r²SCAN gives MnNaRb2H6 (Fm-3m) a ΔEf of -0.21 eV/atom.
PBEsol predicts that Cr2Cd2C (P-3m1) has a ΔEf of -0.01 eV/atom.
r2SCAN+rVV10 predicts that Mo2Cr2Te5 (P-1) has a ΔEf of -0.33 eV/atom.
r2SCAN+rVV10 gives AgBiTe2 (Fd-3m) (no spin) a ΔEf of -0.18 eV/atom.
r²SCAN gives Ti15CrC16 (Im-3m) a ΔEf of -0.90 eV/atom.
r²SCAN predicts that BaAuInO4 (C2/c) has a ΔEf of -1.62 eV/atom.
r²SCAN predicts that Ir2Si3 (C2/m) has a ΔEf of -0.61 eV/atom.
r²SCAN predicts that Nb2MgSi (Fmm2) has a ΔEf of -0.38 eV/atom.
r2SCAN+rVV10 gives GeV3OS4 (P-1) a ΔEf of -1.28 eV/atom.
r2SCAN+rVV10 predicts that AlMn3As3 (Pnma) has a ΔEf of -0.34 eV/atom.
r²SCAN predicts that IrCoMn4 (P4/mmm) has a ΔEf of -0.29 eV/atom.
r²SCAN predicts that Ca2Y2O5 (Pnma) has a ΔEf of -3.52 eV/atom.
r2SCAN+rVV10 predicts that Rh5As2 (P4/mmm) has a ΔEf of -0.21 eV/atom.
r2SCAN+rVV10 gives ZrK2Rb2Po4 (Pnma) a ΔEf of -1.02 eV/atom.
r²SCAN gives Au4Cu2O3 (P42/nnm) a ΔEf of -0.14 eV/atom.
r2SCAN+rVV10 predicts that Cu2Ni4Se5 (P63/mmc) has a ΔEf of -0.28 eV/atom.
r²SCAN gives ZnCoMn2 (P42/mnm) a ΔEf of -0.09 eV/atom.
r²SCAN gives Nb2OsK3O9 (P-3m1) a ΔEf of -2.34 eV/atom.
r²SCAN predicts that Ag2IrGa (P4mm) has a ΔEf of -0.10 eV/atom.
r2SCAN+rVV10 predicts that WScAs3 (P1) has a ΔEf of -0.57 eV/atom.
r2SCAN+rVV10 gives Ga2PtSiS6 (Pmn21) a ΔEf of -0.69 eV/atom.
r²SCAN predicts that Zn2Hf (P63/mmc) has a ΔEf of -0.29 eV/atom.
r2SCAN+rVV10 gives AgMgAs (Pnma) a ΔEf of -0.32 eV/atom.
r2SCAN+rVV10 predicts that BiLaO2 (R-3m) has a ΔEf of -2.58 eV/atom.
r²SCAN predicts that Co5Nb3B2 (P4/mbm) has a ΔEf of -0.31 eV/atom.
r²SCAN gives Pb2Ni2O7 (Fd-3m) (no spin) a ΔEf of -0.90 eV/atom.
HSE06 predicts that Rh2BaSiS6 (P-1) has a ΔEf of -1.08 eV/atom.
r2SCAN+rVV10 gives ZrMgAs2Se6 (P1) a ΔEf of -0.71 eV/atom.
r²SCAN predicts that TaPtCu (Ama2) has a ΔEf of -0.42 eV/atom.
r2SCAN+U gives TiCuO2 (Pmm2) a ΔEf of -2.29 eV/atom.
r2SCAN+rVV10 predicts that PrK2Cl5 (Pnma) has a ΔEf of -2.57 eV/atom.
r²SCAN predicts that TiBa2SiP4 (I-42d) has a ΔEf of -0.90 eV/atom.